Computed values

r²SCAN+rVV10 run on amorphous SiO2 with 4.1 OH per nm², reaction [C2H3O2]* + Hf(OtBu)4 → OtBu* + [C2H3O2]Hf(OtBu)3 (Hf(OtBu)4 = tetrakis(tert-butoxo)hafnium) at a full inhibitor layer of acetic acid (bound by AcOH + OH* → C2H3O2* + H2O; 3.4 per nm²), 1.45 nm² cell (remark: not checked against measurements; one patch of a glass that a learned potential made; the slab has a lower form) finished: reaction energy from the separated reactants to the adsorbed products = -1.27 eV, reaction energy between isolated reactants and isolated products = -0.17 eV
RPBE + Boltzmann transport run on L10 GaTi in P4/mmm (remark: the same calculation in r2SCAN missed its lab check) finished: a-axis phonon-limited resistivity at 373 K = 18.1 uOhm cm, phonon-limited electrical resistivity along c at 373 K = 40.0 uOhm cm, ρph,avg at 373 K (average over directions) = 22.1 uOhm cm
CCSD(T)//ωB97X-D3(BJ) run on splitting of a free CrO2 molecule into neutral CrO and O fragments (remark: not checked against measurements; some of this molecule's thresholds have a large triples correction) finished: ΔE_diss(0 K) = 5.58 eV
HSE06 on r²SCAN geometries run on amorphous multicomponent oxide with In, Ga and Zn cations in a mole ratio of 5:1:6, O atom (bonded to 4 In; 3.10 Å from the defect) at interstitial H (charge +1; as a hydroxyl; nearest metals Zn at 2.4 Å, Zn at 2.4 Å, In at 2.5 Å, Zn at 2.8 Å and In at 2.9 Å) (remark: such values missed their lab check; a learned potential made the glass) finished: ¹⁷O quadrupole coupling constant (C_Q) = 4.11 MHz
ωB97M-V//ωB97X-D3(BJ) run on gaseous SbO2F, name: fluorodioxoantimony finished: energy of the relaxed cation relative to the cation at the neutral geometry = -0.48 eV, ΔE_relax (anion, neutral geometry → anion geometry) = -1.38 eV
DFT (r2SCAN) run on InN in P63mc, N-site Bi at an IDB* on the (10-10) plane, q = 0 (remark: not checked against measurements) finished: ΔE_seg (site adjacent to the fault plane, nearest position, negative = segregation favored) = 0.103 eV, segregation energy at the lowest-energy site near the fault (negative = bound) = -0.030 eV
DFT-PBEsol run on antipolar orthorhombic (Pbca) ZrO2 with Si on 6.25% of the cation sites, with the dopants filling adjacent cation planes in turn, normal to the polar phase's c axis, supercell of Zr30Si2O64, σij = 0 for all components (remark: not checked against measurements) finished: smallest pseudocubic lattice constant = 5.019 Å, bpc (apc ≤ bpc ≤ cpc) = 5.068 Å, largest of the three pseudocubic cell lengths = 5.262 Å
scalar-relativistic CCSD(T) run on an isolated pair of neutral Be and Re atoms, lowest electronic state found, head-on collision, by centre-of-mass energy (remark: not checked against measurements) finished: minimum internuclear distance at a collision energy of 300 eV = 0.581 Å, minimum internuclear distance at a collision energy of 1000 eV = 0.3879 Å, minimum internuclear distance at a collision energy of 3000 eV = 0.2481 Å
optB88-vdW//rev-vdW-DF2 run on reaction Mo((CH3)3CNH)(NH)* + H* → Mo(NH)* + (CH3)3CNH2* on Mo/N-terminated β-Mo2N(001) (remark: the same calculation in rev-vdW-DF2 missed its lab check; only an estimate, as no saddle converged) finished: activation barrier from reactants adsorbed at infinite separation = 2.22 eV
ωB97M(2)//PBE0-D3(BJ) run on gas-phase reaction PMe2Et → PMe2 + Et finished: bond dissociation energy at 298 K (as an enthalpy) = 305.0 kJ/mol
ωB97X-D3(BJ) run on gaseous SnCl2(OH)2, name: dichlorodihydroxotin finished: center–ligand internuclear distance R(Sn–Cl) = 2.290 Å, center–ligand internuclear distance R(Sn–O) = 1.928 Å, θ_Cl-Sn-Cl = 109 degrees, smallest Cl–Sn–O bond angle = 108 degrees, widest Cl–Sn–O angle = 112 degrees, θ_O-Sn-O = 108 degrees
r²SCAN-D4//ωB97X-D3(BJ) run on gas-phase dissociative electron attachment e⁻ + Sn(nBu)Cl3 → SnCl3 + nBu⁻ (remark: not checked against measurements) finished: thermochemical threshold at 0 K = 2.72 eV
DFT (r2SCAN) run on molecular N2 interstitial defect in amorphous GaZnO (Ga/Zn = 1/1), site: beside a void, form at q = 0: N2 molecule, metal bonds: none on either N, EC − EF = 0 eV, reference: N2(g) (remark: a learned potential made the glass; not checked against measurements; without dispersion; one site in one model) finished: energy of formation for charge state 0 = 0.59 eV
RPBE run on the (22-43)[1-100] symmetric tilt grain boundary in hcp Os (remark: not checked against measurements) finished: separation work = 4.86 J/m²
harmonic transition-state theory on r²SCAN+rVV10//rev-vdW-DF2 run on bond-breaking step CH3CH2OH* → CH3CH2O* + hydrogen adatom on rhodium (111) with a preadsorbed CO density of 9.9 nm⁻², lateral cell area: 1.01 nm² (remark: the same calculation in rev-vdW-DF2 missed its lab check on clean surfaces' barriers; the slab's lower magnetic state isn't used) finished: log10(k1/s⁻¹), forward step, T = 200 °C = -0.1, log10(k1/s⁻¹), forward step, T = 300 °C = 2.2, log10(k1/s⁻¹), forward step, T = 400 °C = 3.9, log10 of the reverse rate constant in s⁻¹ at 300 °C, per site at unit coverages = 4.8, log₁₀ of the reaction probability per gas-surface collision at 300 °C, without blocking by the layer = -6.8
r²SCAN+rVV10 run on clean molybdenum (110) surface, reaction [C5H7O2]* + Ru(tmm)(CO)3 → [C5H7O2]Ru(tmm)(CO)2* + CO (Ru(tmm)(CO)3 = tricarbonyl(trimethylenemethane)ruthenium) at a full inhibitor layer of acetylacetone (enol) (bound by Hacac → C5H7O2* + ½ H2; 3.3 per nm²), slab cell with a surface area of 1.54 nm² (remark: an unconfirmed saddle) finished: length of the reacting Ru–O bond in the transition-state structure = 2.78 Å, length of the reacting Ru–C bond in the transition-state structure = 2.68 Å
B2GP-PLYP-D3(BJ)//ωB97X-D3(BJ) run on gaseous SnF(NH2)3, name: triamidofluorotin (remark: not checked against measurements) finished: VIE = 10.14 eV, adiabatic ionization energy = 8.95 eV, adiabatic electron affinity (AEA) = 0.50 eV, anion vertical detachment energy = 2.00 eV
DFT (LDA) run on Y-substituted polar orthorhombic HfO2 with Y on 6.25% of cation sites, having compensating vacancies on 1.56% and uncompensated vacancies on 1.56% of its O sites, zero stress, one Hf30Y2O62 SQS supercell, coherent switching path through the t-phase (remark: the same calculation in r2SCAN+rVV10 missed its lab check; real films switch at far lower fields) finished: ideal coercive field from the steepest point of the switching energy profile, forward = 13.9 MV/cm, intrinsic coercive field from the maximum slope of the switching path, backward = 12.2 MV/cm
HSE06 ΔSCF on r²SCAN geometries run on InGaZnO4 in the amorphous phase, In atom (with a share of the trapped electrons; neighbours O at 2.09 and 2.35 Å; nearest metal Zn at 2.77 Å; 1.39 Å from the defect) at an O vacancy (charge 0; the missing O was bonded to 2 In and 2 Zn; nearest metals In at 1.4 Å, Zn at 1.8 Å, In at 2.4 Å, Zn at 2.8 Å and In at 3.8 Å) (remark: not checked against measurements; a learned potential made the glass) finished: EB(In 3d) − ⟨EB(In 3d, defect-free film)⟩ = -0.25 eV
PBEsol ΔSCF on r²SCAN+rVV10 geometries run on hydrogen-passivated Si(100)-2×1 surface with a single H on every dimer atom, F atom (in F4S, which has no bond to the surface; bonded to S; F-S 1.56 Å; one of 2 alike) of reacted SF6 (split into F4S (with no bond to the surface) and 2 × F (on Si)), surface coverage 0.85 nm⁻² (remark: its lab check passed, but had no case like this; other products may be lower; less sure, as electrons probably drifted into a level that the hole pulls down) finished: BE(F 1s) relative to E_vac of the surface prior to adsorption (single-line experimental calibration) = 693.01 eV
ωB97X-D3(BJ) run on gaseous HfClBr3, name: tribromochlorohafnium finished: zero-point energy = 0.100 eV, lowest harmonic frequency = 64 cm^-1, highest harmonic frequency ω_max = 403 cm^-1
a mean-field microkinetic model on optB88-vdW//rev-vdW-DF2 (worse than guessing on published processes) run on Ir thermal ALD (Ir(EtCp)(COD)/purge/H2O2/purge) on Ir(111), doses: 10 Pa for 2 s then 100 Pa for 10 s, with 5 s purges, cod: 1,5-cyclooctadiene (remark: this model missed its lab check; the model has no sink for the precursor's carbon, so any that stays limits growth; no sign that the precursor is stable; near this end, the outcome rests on a by-product's vapour pressure, which is very unsure; near this end, etching may be this functional's error) finished: upper temperature limit of the ALD window (scanned from 50 to 400 °C) = 375 °C
scalar-relativistic Hartree-Fock run on isolated neutral Ne–Al diatomic system, lowest-lying state found, classical elastic scattering, repulsive part of the interaction, vs. relative kinetic energy (remark: not checked against measurements) finished: diffusion cross section at 100 eV = 2.23 Å², diffusion cross section at 300 eV = 1.24 Å², diffusion cross section at 1000 eV = 0.493 Å², diffusion cross section at 3000 eV = 0.197 Å²
rev-vdW-DF2//r²SCAN+rVV10 run on initially bare Ru(0001), after adsorbing 23.8 O per nm², reaction H2O(g) → O(surface) + H2(g), 0.76 nm² cell (remark: r2SCAN+rVV10 missed its lab check; a rebuilt layer, which a real surface needn't reach; r2SCAN+rVV10's magnetism here may be an artefact) finished: ΔEr averaged over coverage from 0 to this value = 0.68 eV